1. HCOOH* → CHOH* + O* on Mo(110), 1.1 C6H5CH3 per nm² precoverage, 1.75 nm² cell: optB88-vdW//rev-vdW-DF2 (remark: the same calculation in rev-vdW-DF2 missed its lab check on clean surfaces' barriers) activation barrier relative to the adsorbed reactant 0.47 eV, reverse Ea relative to isolated adsorbed products 1.45 eV
2. (Mg, Zr) co-doped layered hexagonal AlN with 8.33% Mg and 8.33% Zr on the cation sites, layers held flat, clamped to the wurtzite phase's (0001) plane at 0% biaxial strain, one quasi-random Al40Mg4Zr4N48 cell: DFT-PBEsol (remark: not checked against measurements) unit-cell dimension a 3.183 Å, c lattice parameter 4.479 Å
3. OH-terminated α-cristobalite SiO2(101) with 4.9 single Si-OH groups per nm², band of the O-H stretch of weakly hydrogen-bonded OH bonded to Si and Zr (one mode per cell) at the reacting site after the step Zr-O-H* + HfCl4 → Zr-O-HfCl3* + HCl (earlier: ZrCl4 binds at O-H and loses Cl as HCl, then H2O replaces the grafted group's Cl with OH, releasing HCl (three times)), 1.6 nm² cell: rev-vdW-DF2 (remark: the product may have lower forms) mean bond distance of the stretching bonds 0.989 Å
4. GaAs (space group F-43m), Fe on Ga's site at the Ga core of the Lomer edge dislocation, Burgers vector 1/2⟨110⟩, line along ⟨110⟩, glide plane (001), core structure: 5/7 ring, one defect per 16.0 Å of line: DFT-r2SCAN (remark: this method missed its lab check in Si; may be much too strong, as the cell's other dislocations add to the shear; includes the potential of a charged line, which depends on the cell; the crystal between the cell's cores is strongly sheared) Eb to the dislocation (Eb > 0 attractive), EF − E_VBM = 0.24 eV 0.24 eV, Eb to the dislocation (Eb > 0 attractive), EF − E_VBM = 0.37 eV 0.19 eV
5. oxygen interstitial near the heterointerface of an amorphous HfO2 film on amorphous Al2O3, 5.5 Å into the amorphous Al2O3 from interface 1, bonded to 1 Al + 1 O at charge +1, bonded to 3 Al at charge -2: HISS (remark: one site in one model; the same calculation in HSE06 missed its lab check) effective correlation energy U_eff at charge state 0 0.81 eV
6. amorphous 1:3:2 indium-gallium-zinc oxide, Ga atom (with a share of the trapped electrons; neighbours O at 1.95, 1.95 and 1.98 Å; nearest metal Zn at 2.56 Å; 1.46 Å from the defect) at an O vacancy with one H 2.6 Å away (charge -1; as H on metal; the missing O was bonded to 1 Ga and 3 Zn; the metals nearest to the vacant site are Ga at 1.5 Å, Zn at 1.7 Å, Zn at 1.8 Å, Zn at 3.0 Å and Ga at 3.3 Å): HSE06 on r²SCAN geometries (remark: such values missed their lab check; a learned potential made the glass; metals trap two of the electrons, and in HSE06 such forms are almost never as stable as charge +1) ⁷¹Ga NMR quadrupolar coupling parameter C_Q 18.1 MHz, quadrupolar asymmetry parameter ηQ 0.73
7. the gas-phase dissociative ionization e⁻ + Ge(dmae)2 → Ge(dmae)⁺ + dmae + 2 e⁻, dmae: 2-dimethylaminoethoxo: r²SCAN-D4//ωB97X-D3(BJ) (remark: not checked against measurements) thermochemical threshold at 0 K 9.10 eV
8. a-In-Ga-O (cation ratio In:Ga = 1:1), In atom (with a share of the trapped electrons; neighbours O at 2.15, 2.15, 2.16 and 2.32 Å; nearest metal Ga at 2.96 Å; 1.74 Å from the defect) at an O vacancy (charge 0; the missing O was bonded to 3 In and 1 Ga; nearest metals In at 1.7 Å, Ga at 1.8 Å, In at 2.2 Å, In at 2.6 Å and Ga at 3.0 Å): DFT-r2SCAN (remark: not checked against measurements; a learned potential made the glass; with the core hole its sign may differ) In 1s binding energy shift in the initial-state approximation, relative to the In mean in the pristine film -0.01 eV, initial-state In 1s core-level binding energy shift relative to the same atom in the defect-free structure 0.10 eV
9. C-type yttrium(III) oxide, O_i, net spin 0 μB at charge 0 and 1 μB at charge -1, in a metastable form at charge 0: DFT-HSE06 (remark: one charge is never the lowest (negative U)) acceptor ionization energy (0/1−) 2.36 eV, Ec − ε(0/1−) 3.30 eV
10. clean Ru(0001), band of the rock of CH2 bonded to N and Ru (mixed with the twist of CH2 bonded to N and Ru; one mode per cell) at the reacting site after the step NMe2* → MeN=CH2* + H* (earlier: NMe2 is adsorbed alone), 1.0 nm² cell: r²SCAN+rVV10 (remark: such values missed their lab check in r2SCAN+rVV10; the product may have lower forms) harm. freq. 631 1/cm, harmonic wavenumber ν̃ of the deuterated analogue (D instead of H) 462 1/cm
11. formerly bare ZrN(100) after exchanging 9.5 N per nm² for O at 2 O per N, reaction N(surface) + O2(g) → 2 O(surface) + 1/2 N2(g), 0.84 nm² cell: RPBE//r²SCAN+rVV10 (remark: not checked against measurements; a rebuilt layer, which a real surface needn't reach; the slab may be too thin) mean ΔE_rxn from zero up to this coverage -6.46 eV
12. single H atom on CoAl(110) (Al/Co termination) with 3.3 preadsorbed CH2CHCH2 per nm², 0.91 nm² cell: RPBE//rev-vdW-DF2 (remark: the same calculation in rev-vdW-DF2 missed its lab check on clean surfaces) H2(g)-referenced formation energy -0.71 eV, ΔE_ads relative to the clean surface (positive = weaker adsorption) -0.11 eV
13. one C atom on free-standing monolayer h-BN with a six-atom hole (one ring): HSE06-D3(BJ) on r²SCAN+rVV10 geometries (remark: barely checked against measurements) Eb (most stable site, vs. free atom, positive when bound) 6.32 eV, relative stability vs an adatom on the pristine sheet at the deepest site (negative = more stable) -5.32 eV
14. near-interface N dangling bond with mixed back bonds (two Ga, one Al) for SiO2 on polar-oriented Al0.25Ga0.75N, 0.8 Å into the Al0.25Ga0.75N from interface 2, the N face, (000-1), of Al0.25Ga0.75N against SiO2, total charge 0, reaction: N-H + H′2 → N-H′ + HH′: r²SCAN+rVV10 (remark: one path at one site in one model; not checked against measurements) initial state (IS) energy with the noninteracting neutral passivated defect and H2 gas molecule as the reference -0.12 eV, relative energy of the transition structure (zero: neutral passivated defect alone + gaseous H2) 2.03 eV, relative energy of the final state (zero = neutral passivated site alone + H2 gas) -0.12 eV
15. H-terminated Si(110) (one H per surface Si atom), etch step (*Si)(*SiH)2SiH + I(g) → (*Si)(*SiH)2Si• + HI(g) (I• taking H), 1.25 nm² cell: RPBE//r²SCAN+rVV10 (remark: r2SCAN+rVV10 missed its lab check on barriers; a barrierless path may exist; no saddle was found; semilocal DFT tends to lower or remove radicals' barriers) intrinsic activation barrier (referenced to the adsorbed reactants) 0.23 eV
16. trigonal Al3Ni2 (space group P-3m1, No. 164), bound He–vacancy pair, with the vacancy on the Al site,, the lowest of the inequivalent Al sites, He next to 5 Ni and 3 Al, including the vacancy's formation, He taken from He gas, removed Al referred to the pure element: PBEsol on rescaled r²SCAN geometries (remark: not checked against measurements; a lower form may have been missed) E_sol (no ZPE) 4.60 eV, solution energy including r2SCAN zero-point energy 4.66 eV